DFT results

When Zn2Al3CrO8 (R-3m) (at a temperature of 600 K) is calculated with r²SCAN+U, the cubic anharmonic force as a percentage of the harmonic force at classical thermal displacements is 18, the four-phonon percentage of the total scattering rate of heat-carrying phonons is 6 and the coherences' conductivity κC as a percentage of total lattice thermal conductivity is 6.